Formula & Theory & Stretched Hf-N bond length in the TS geometry (bond breaking) [angstrom] & Transition-state imaginary-mode wavenumber with immobile slab atoms, sign dropped [cm^-1] & Total net Bader charge of the adsorbed species in the TS geometry [e] & ΔZPE‡ (forward) [eV] \\
\hline
decomposition of adsorbed Hf(NH$_2$)Cl$_2$ to adsorbed HfCl$_2$ and adsorbed NH$_2$ on Hf/N-terminated HfN(100) & rev-vdW-DF2 & 3.15 & 201 & -0.87 & -0.02 \\